Relaxed structures from a DFT study of Co(EtCp)2 adsorbed on Si-terminated CoSi2(111) precovered with 2.7 N(CH3)2 per nm²

They can include metastable forms and reference structures, such as a clean host or a free molecule. Learned potentials proposed many of the starting structures, and made any amorphous part.

A slab (C22Co49H42N4Si96, net moment 0.4 μB), relaxed in rev-vdW-DF2 with the first 72 atoms held:
213
Lattice="13.1029 0 0 -6.5515 11.3475 0 0 0 32.5" pbc="T T F"
Si 4.368 0 6
Si 10.919 0 6
Si 1.092 1.891 6
Si 7.643 1.891 6
Si -2.184 3.783 6
Si 4.368 3.783 6
Si 1.092 5.674 6
Si 7.643 5.674 6
Si -2.184 7.565 6
Si 4.368 7.565 6
Si -5.46 9.456 6
Si 1.092 9.456 6
Co 2.184 0 6.772
Co 8.735 0 6.772
Co -1.092 1.891 6.772
Co 5.46 1.891 6.772
Co 2.184 3.783 6.772
Co 8.735 3.783 6.772
Co -1.092 5.674 6.772
Co 5.459 5.674 6.772
Co -4.368 7.565 6.772
Co 2.184 7.565 6.772
Co -1.092 9.456 6.772
Co 5.459 9.456 6.772
Si 0 0 7.544
Si 6.551 0 7.544
Si 3.276 1.891 7.544
Si 9.827 1.891 7.544
Si 0 3.783 7.544
Si 6.551 3.783 7.544
Si -3.276 5.674 7.544
Si 3.276 5.674 7.544
Si 0 7.565 7.544
Si 6.551 7.565 7.544
Si -3.276 9.456 7.544
Si 3.276 9.456 7.544
Si 2.184 0 9.088
Si 8.735 0 9.088
Si -1.092 1.891 9.088
Si 5.46 1.891 9.088
Si 2.184 3.783 9.088
Si 8.735 3.783 9.088
Si -1.092 5.674 9.088
Si 5.459 5.674 9.088
Si -4.368 7.565 9.088
Si 2.184 7.565 9.088
Si -1.092 9.456 9.088
Si 5.459 9.456 9.088
Co 0 0 9.861
Co 6.551 0 9.861
Co 3.276 1.891 9.861
Co 9.827 1.891 9.861
Co 0 3.783 9.861
Co 6.551 3.783 9.861
Co -3.276 5.674 9.861
Co 3.276 5.674 9.861
Co 0 7.565 9.861
Co 6.551 7.565 9.861
Co -3.276 9.456 9.861
Co 3.276 9.456 9.861
Si 4.368 0 10.633
Si 10.919 0 10.633
Si 1.092 1.891 10.633
Si 7.643 1.891 10.633
Si -2.184 3.783 10.633
Si 4.368 3.783 10.633
Si 1.092 5.674 10.633
Si 7.643 5.674 10.633
Si -2.184 7.565 10.633
Si 4.368 7.565 10.633
Si -5.46 9.456 10.633
Si 1.092 9.456 10.633
Si 6.559 0.014 12.172
Si 3.267 1.913 12.181
Si 9.852 1.907 12.182
Si -0.009 3.771 12.174
Si 6.552 3.812 12.182
Si 3.247 5.674 12.175
Si 9.822 5.665 12.195
Si -0.022 7.573 12.181
Si 6.546 7.553 12.174
Si -3.26 9.441 12.181
Si 3.298 9.462 12.181
Si 6.564 11.323 12.175
Co 4.372 0.013 12.906
Co 1.067 1.878 12.942
Co 7.653 1.907 12.91
Co 4.37 3.813 12.95
Co 1.047 5.674 12.942
Co 4.369 7.539 12.939
Co -5.438 9.419 12.943
Co 1.1 9.469 12.908
Co 10.942 0.019 12.952
Co -2.158 3.782 12.998
Co 7.63 5.697 12.998
Co -2.195 7.548 12.988
Si 8.749 0.011 13.681
Si 5.461 1.908 13.674
Si 2.168 3.782 13.667
Si 8.736 3.785 13.682
Si 2.171 7.566 13.665
Si 5.466 9.444 13.668
Si -1.084 9.472 13.681
Si -4.362 11.338 13.67
Si -1.086 1.884 13.795
Si -1.113 5.677 13.797
Si 5.448 5.677 13.791
Si -4.356 7.552 13.798
Si 4.377 0.019 15.193
Si 1.086 1.83 15.235
Si 7.645 1.893 15.191
Si 1.026 5.663 15.227
Si 4.317 7.533 15.232
Si 7.668 9.398 15.229
Si 1.104 9.477 15.195
Si -2.112 3.748 15.309
Si 4.348 3.805 15.254
Si 7.576 5.724 15.308
Si -2.175 7.59 15.295
Si 4.393 11.345 15.258
Co 2.149 3.761 15.944
Co 5.457 9.421 15.944
Co 8.745 0.011 15.991
Co 5.462 1.907 15.976
Co 8.748 3.809 15.966
Co 2.151 7.541 15.954
Co -1.066 9.501 15.986
Co -4.371 11.307 15.962
Co -1.078 1.878 16.234
Co -1.094 5.715 16.237
Co 5.437 5.685 16.228
Co -4.333 7.59 16.242
Si 6.565 0.03 16.636
Si 3.276 1.868 16.585
Si 9.744 1.912 16.63
Si 6.603 3.727 16.61
Si 9.811 5.651 16.554
Si 3.254 9.441 16.584
Si 0.063 3.762 16.723
Si 3.154 5.645 16.655
Si 6.497 7.613 16.721
Si 0.027 7.676 16.651
Si -3.185 9.541 16.674
Si 6.588 11.232 16.658
N -0.48 0.863 18.105
N -0.508 4.788 18.123
N 4.261 5.688 18.1
N 7.668 7.629 18.123
H 1.367 1.89 18.364
H 4.3 3.581 18.362
H 10.765 3.743 18.398
H 7.665 5.523 18.381
H 1.338 5.805 18.381
H 4.213 7.801 18.363
H -5.482 9.733 18.39
H 4.25 11.16 18.361
C 11.546 0.352 18.959
C 0.557 1.452 18.962
H 6.243 1.878 18.975
C -1.625 4.352 18.969
C 4.371 4.501 18.955
C 0.495 5.433 18.977
C 7.847 6.438 18.96
C 4.245 6.88 18.959
C 7.723 8.815 18.982
H 0.24 9.321 18.988
H 4.318 0.044 19.209
H 2.114 11.201 19.227
H -2.151 5.234 19.373
H 8.876 6.411 19.357
H 11.05 1.191 19.479
H 7.976 3.385 19.532
H 5.341 4.511 19.482
H 0.045 6.293 19.501
H -4.411 8.854 19.507
H 0.996 0.678 19.623
H 0.117 2.236 19.601
H 3.355 6.868 19.62
H 5.144 6.895 19.598
H -1.585 7.9 19.588
H 3.561 4.493 19.711
H 0.875 4.715 19.729
H 6.91 8.78 19.733
H 5.402 11.004 19.719
H -1.254 3.754 19.824
H 7.149 6.459 19.82
C 5.819 1.546 19.923
C 0.669 9.655 19.934
C 4.787 0.57 20.042
C 1.669 10.663 20.064
H 8.949 2.246 20.474
C 8.355 3.17 20.543
C -1.915 8.092 20.622
H -2.489 9.029 20.604
H 9.031 3.991 20.825
H -2.594 7.279 20.918
Co -0.043 11.283 21.007
C 6.215 1.97 21.238
C 0.263 9.251 21.25
C 4.553 0.361 21.441
C 1.914 10.872 21.463
C 7.225 3.029 21.564
H 6.685 3.993 21.639
H -0.211 7.224 21.634
C -0.742 8.194 21.596
H 9.161 0.243 21.892
H -2.705 11.004 21.875
C 5.415 1.238 22.175
C 1.052 9.999 22.192
H 7.636 2.838 22.57
H -1.113 8.374 22.619
H 5.487 1.307 23.259
H 0.97 9.934 23.275

A slab (C22Co49H42N4Si96, net moment 0.5 μB), relaxed in rev-vdW-DF2 with the first 72 atoms held:
213
Lattice="13.1029 0 0 -6.5515 11.3475 0 0 0 32.5" pbc="T T F"
Si 4.368 0 6
Si 10.919 0 6
Si 1.092 1.891 6
Si 7.643 1.891 6
Si -2.184 3.783 6
Si 4.368 3.783 6
Si 1.092 5.674 6
Si 7.643 5.674 6
Si -2.184 7.565 6
Si 4.368 7.565 6
Si -5.46 9.456 6
Si 1.092 9.456 6
Co 2.184 0 6.772
Co 8.735 0 6.772
Co -1.092 1.891 6.772
Co 5.46 1.891 6.772
Co 2.184 3.783 6.772
Co 8.735 3.783 6.772
Co -1.092 5.674 6.772
Co 5.459 5.674 6.772
Co -4.368 7.565 6.772
Co 2.184 7.565 6.772
Co -1.092 9.456 6.772
Co 5.459 9.456 6.772
Si 0 0 7.544
Si 6.551 0 7.544
Si 3.276 1.891 7.544
Si 9.827 1.891 7.544
Si 0 3.783 7.544
Si 6.551 3.783 7.544
Si -3.276 5.674 7.544
Si 3.276 5.674 7.544
Si 0 7.565 7.544
Si 6.551 7.565 7.544
Si -3.276 9.456 7.544
Si 3.276 9.456 7.544
Si 2.184 0 9.088
Si 8.735 0 9.088
Si -1.092 1.891 9.088
Si 5.46 1.891 9.088
Si 2.184 3.783 9.088
Si 8.735 3.783 9.088
Si -1.092 5.674 9.088
Si 5.459 5.674 9.088
Si -4.368 7.565 9.088
Si 2.184 7.565 9.088
Si -1.092 9.456 9.088
Si 5.459 9.456 9.088
Co 0 0 9.861
Co 6.551 0 9.861
Co 3.276 1.891 9.861
Co 9.827 1.891 9.861
Co 0 3.783 9.861
Co 6.551 3.783 9.861
Co -3.276 5.674 9.861
Co 3.276 5.674 9.861
Co 0 7.565 9.861
Co 6.551 7.565 9.861
Co -3.276 9.456 9.861
Co 3.276 9.456 9.861
Si 4.368 0 10.633
Si 10.919 0 10.633
Si 1.092 1.891 10.633
Si 7.643 1.891 10.633
Si -2.184 3.783 10.633
Si 4.368 3.783 10.633
Si 1.092 5.674 10.633
Si 7.643 5.674 10.633
Si -2.184 7.565 10.633
Si 4.368 7.565 10.633
Si -5.46 9.456 10.633
Si 1.092 9.456 10.633
Si 0.01 0.017 12.177
Si 6.553 0.004 12.174
Si 3.292 1.879 12.177
Si 9.856 1.901 12.185
Si 0.005 3.793 12.174
Si 6.529 3.779 12.177
Si -3.262 5.694 12.179
Si 3.267 5.68 12.192
Si 0.003 7.547 12.185
Si 6.542 7.565 12.168
Si -3.283 9.441 12.183
Si 3.262 9.465 12.181
Co 1.111 1.918 12.932
Co 7.653 1.899 12.91
Co 7.636 5.67 12.897
Co 1.064 9.458 12.941
Co 7.612 9.454 12.946
Co 4.388 11.336 12.95
Co -2.164 3.819 12.957
Co 4.345 3.778 12.958
Co 1.083 5.656 12.992
Co -2.16 7.569 12.983
Co 4.373 7.589 12.951
Co -2.167 11.322 12.951
Si 8.741 0.008 13.674
Si -1.079 1.906 13.683
Si 5.464 1.887 13.695
Si 8.74 3.786 13.677
Si 5.453 5.675 13.685
Si 2.184 7.57 13.678
Si 8.726 7.561 13.667
Si -4.363 11.344 13.655
Si 2.188 3.783 13.787
Si -1.09 5.69 13.806
Si -1.093 9.445 13.787
Si 5.447 9.461 13.783
Si 1.124 1.877 15.217
Si 7.65 1.892 15.205
Si 7.64 5.635 15.17
Si 7.562 9.437 15.24
Si 1.053 9.494 15.236
Si -2.164 11.289 15.244
Si 4.36 3.744 15.266
Si -2.174 3.817 15.257
Si 1.085 5.627 15.3
Si -2.195 7.575 15.289
Si 4.413 7.586 15.255
Si 4.398 11.324 15.259
Co 8.698 7.569 15.95
Co -4.375 11.322 15.926
Co 8.757 0.009 15.968
Co -1.082 1.917 15.973
Co 5.461 1.857 15.996
Co 8.742 3.768 15.98
Co 5.471 5.655 15.986
Co 2.197 7.573 15.955
Co 2.165 3.763 16.206
Co -1.115 5.734 16.237
Co -1.095 9.466 16.241
Co 5.45 9.45 16.26
Si 0.012 0.071 16.613
Si 9.831 1.887 16.629
Si 6.576 3.766 16.632
Si 3.308 5.723 16.572
Si 9.709 5.693 16.616
Si 0.098 7.621 16.613
Si 3.195 9.482 16.638
Si 6.639 0.055 16.683
Si 3.313 1.793 16.66
Si -0.03 3.744 16.7
Si 6.615 7.433 16.749
Si -3.395 9.453 16.663
N 2.72 2.753 18.092
N -0.584 4.777 18.098
N 6.011 8.5 18.108
N -2.272 9.456 18.095
H -2.264 7.35 18.341
H 4.291 0.214 18.366
H 0.897 1.684 18.369
H 10.706 3.705 18.393
H 4.529 3.835 18.351
H 1.28 5.765 18.362
H 4.19 7.441 18.38
H -5.272 9.566 18.372
C 3.705 3.425 18.947
C 0.389 5.482 18.938
C -2.212 8.263 18.946
C 1.692 2.16 18.957
C -1.655 4.279 18.963
C 4.934 7.997 18.965
C 6.99 9.182 18.963
C -2.182 10.638 18.954
H 8.044 1.528 19.089
H 3.547 11.166 19.29
H 6.687 3.457 19.449
H -0.071 6.391 19.358
H 3.223 4.253 19.497
H -2.164 5.126 19.458
H -1.267 8.266 19.514
H 4.433 8.847 19.459
H 6.507 10.039 19.468
H -1.205 10.648 19.47
H 2.142 1.393 19.617
H 1.244 2.938 19.597
H 1.755 9.57 19.603
C 8.901 1.654 19.75
H 4.121 2.709 19.681
H -1.227 3.624 19.742
H 5.345 7.322 19.743
H -3.055 8.26 19.664
H 7.379 8.485 19.731
H -2.989 10.623 19.713
H 0.701 4.842 19.785
C 9.981 0.727 19.881
H 1.962 7.83 19.862
H 8.681 4.719 20.246
C 1.611 8.759 20.334
C 6.784 3.744 20.508
H 0.53 8.655 20.508
H 6.226 4.684 20.64
C 9.095 2.7 20.705
C 10.888 1.223 20.872
C 8.25 3.925 20.886
H 6.301 2.964 21.116
H 11.813 0.745 21.19
C 10.332 2.426 21.395
H 0.007 10.89 21.398
H 3.438 8.999 21.487
C 2.346 9.024 21.644
Co 9.039 0.881 21.712
H 8.349 4.283 21.925
C 0.795 11.097 22.119
H 10.76 3.045 22.182
C 1.986 10.317 22.311
H 2.132 8.203 22.356
C 7.418 0.888 22.974
H 6.686 1.689 23.037
C 2.761 10.964 23.337
C 8.634 0.801 23.734
H 3.729 10.625 23.699
H 8.983 1.529 24.463

A slab (C22Co49H42N4Si96, net moment 0.4 μB), relaxed in rev-vdW-DF2 with the first 72 atoms held:
213
Lattice="13.1029 0 0 -6.5515 11.3475 0 0 0 32.5" pbc="T T F"
Si 4.368 0 6
Si 10.919 0 6
Si 1.092 1.891 6
Si 7.643 1.891 6
Si -2.184 3.783 6
Si 4.368 3.783 6
Si 1.092 5.674 6
Si 7.643 5.674 6
Si -2.184 7.565 6
Si 4.368 7.565 6
Si -5.46 9.456 6
Si 1.092 9.456 6
Co 2.184 0 6.772
Co 8.735 0 6.772
Co -1.092 1.891 6.772
Co 5.46 1.891 6.772
Co 2.184 3.783 6.772
Co 8.735 3.783 6.772
Co -1.092 5.674 6.772
Co 5.459 5.674 6.772
Co -4.368 7.565 6.772
Co 2.184 7.565 6.772
Co -1.092 9.456 6.772
Co 5.459 9.456 6.772
Si 0 0 7.544
Si 6.551 0 7.544
Si 3.276 1.891 7.544
Si 9.827 1.891 7.544
Si 0 3.783 7.544
Si 6.551 3.783 7.544
Si -3.276 5.674 7.544
Si 3.276 5.674 7.544
Si 0 7.565 7.544
Si 6.551 7.565 7.544
Si -3.276 9.456 7.544
Si 3.276 9.456 7.544
Si 2.184 0 9.088
Si 8.735 0 9.088
Si -1.092 1.891 9.088
Si 5.46 1.891 9.088
Si 2.184 3.783 9.088
Si 8.735 3.783 9.088
Si -1.092 5.674 9.088
Si 5.459 5.674 9.088
Si -4.368 7.565 9.088
Si 2.184 7.565 9.088
Si -1.092 9.456 9.088
Si 5.459 9.456 9.088
Co 0 0 9.861
Co 6.551 0 9.861
Co 3.276 1.891 9.861
Co 9.827 1.891 9.861
Co 0 3.783 9.861
Co 6.551 3.783 9.861
Co -3.276 5.674 9.861
Co 3.276 5.674 9.861
Co 0 7.565 9.861
Co 6.551 7.565 9.861
Co -3.276 9.456 9.861
Co 3.276 9.456 9.861
Si 4.368 0 10.633
Si 10.919 0 10.633
Si 1.092 1.891 10.633
Si 7.643 1.891 10.633
Si -2.184 3.783 10.633
Si 4.368 3.783 10.633
Si 1.092 5.674 10.633
Si 7.643 5.674 10.633
Si -2.184 7.565 10.633
Si 4.368 7.565 10.633
Si -5.46 9.456 10.633
Si 1.092 9.456 10.633
Si 0.01 0.032 12.188
Si 3.262 1.924 12.19
Si 9.842 1.875 12.179
Si 0.003 3.785 12.175
Si 6.53 3.788 12.179
Si 3.3 5.699 12.186
Si 9.817 5.657 12.183
Si 0.006 7.548 12.178
Si 6.556 7.571 12.176
Si -3.297 9.454 12.179
Si 3.312 9.463 12.19
Si -0.008 11.337 12.169
Co 4.354 0.006 12.905
Co 7.638 1.883 12.889
Co 10.93 3.759 12.942
Co 1.115 5.655 12.946
Co 7.619 5.674 12.943
Co -2.191 7.558 12.913
Co 1.103 9.452 12.903
Co 10.953 0.008 12.99
Co 1.084 1.93 12.998
Co 4.357 3.815 12.987
Co 4.408 7.58 12.993
Co 7.617 9.467 12.954
Si 2.183 0.01 13.686
Si 5.45 1.891 13.673
Si 8.726 3.767 13.659
Si -1.091 5.665 13.678
Si 2.194 7.57 13.671
Si 8.727 7.562 13.689
Si -1.096 9.45 13.664
Si 2.189 11.342 13.676
Si -1.088 1.902 13.806
Si 2.199 3.795 13.803
Si 5.466 5.683 13.802
Si 5.464 9.478 13.808
Si 7.619 1.852 15.152
Si 10.866 3.76 15.238
Si 7.65 5.621 15.239
Si 1.087 5.658 15.24
Si -2.201 7.549 15.207
Si 1.067 9.466 15.189
Si -2.17 11.324 15.193
Si 10.905 0.029 15.297
Si 1.073 1.959 15.304
Si 4.396 3.782 15.292
Si 4.439 7.584 15.297
Si 7.637 9.445 15.253
Co 8.709 3.743 15.945
Co 2.184 0.003 15.976
Co 8.714 0.007 15.981
Co 5.471 1.873 15.974
Co -1.092 5.652 15.973
Co 2.191 7.569 15.955
Co 8.714 7.556 15.992
Co -1.101 9.438 15.972
Co -1.109 1.935 16.229
Co 2.236 3.798 16.231
Co 5.503 5.679 16.223
Co 5.44 9.508 16.235
Si 0.066 0.047 16.579
Si 3.348 1.812 16.613
Si -3.273 5.676 16.602
Si 3.28 5.757 16.567
Si 0 7.564 16.575
Si -3.26 9.452 16.634
Si 3.165 9.482 16.614
Si -0.009 11.333 16.641
Si 9.673 1.888 16.739
Si 6.615 3.647 16.727
Si -0.021 3.842 16.727
Si 6.606 7.573 16.73
N 10.863 1.932 18.12
N 1.148 3.84 18.135
N 6.049 4.689 18.112
N 5.988 8.58 18.131
H 1.15 1.733 18.416
H 4.183 3.715 18.357
H -2.31 4.044 18.364
H 7.924 5.654 18.379
H 1.09 5.952 18.392
H 4.171 7.511 18.402
H -5.275 9.593 18.383
H 4.384 11.179 18.382
H 0.654 9.515 18.866
C 11.02 0.75 18.976
C 1.335 2.655 18.982
C 10.879 3.131 18.968
C 4.94 4.235 18.957
C 1.206 5.036 18.985
C 7.082 5.278 18.973
H -1.447 7.846 18.95
C 4.873 8.133 18.972
C 6.98 9.241 18.983
H 4.9 0.4 19.074
H 6.806 1.785 19.307
H 2.367 2.626 19.373
H 4.324 9.006 19.369
H 12.009 0.775 19.465
H -1.288 3.171 19.549
H 2.172 5.077 19.517
H 4.472 5.102 19.455
H 6.527 10.104 19.501
H 6.658 6.109 19.561
H 10.034 3.109 19.683
H 5.309 3.543 19.739
H 7.467 4.518 19.679
H 0.395 5.005 19.74
H -3.022 6.276 19.745
H 7.354 8.532 19.749
H -3.613 10.036 19.679
H 10.24 0.738 19.761
H 0.648 2.688 19.85
H 5.249 7.55 19.835
C -0.816 8.102 19.8
C 0.297 8.993 19.755
H 7.823 0.499 19.962
C 4.634 0.082 20.084
C 7.364 1.469 20.202
H 8.171 2.198 20.364
C -2.964 10.517 20.406
H -3.799 7.526 20.733
C -3.265 6.564 20.78
Co -1.164 9.729 21.013
C 0.795 9.136 21.09
H 9.15 5.809 21.185
C -1.002 7.667 21.158
C 5.318 0.429 21.298
C 6.47 1.377 21.437
H 1.62 9.775 21.397
C -2.01 6.67 21.645
H 6.056 2.379 21.664
H -1.511 5.682 21.676
C -2.953 10.305 21.826
C 0.005 8.309 21.951
H 7.063 1.093 22.323
H -3.616 9.643 22.379
C -1.895 11.091 22.375
H -2.277 6.904 22.689
H 0.118 8.213 23.029
H -1.603 11.134 23.423
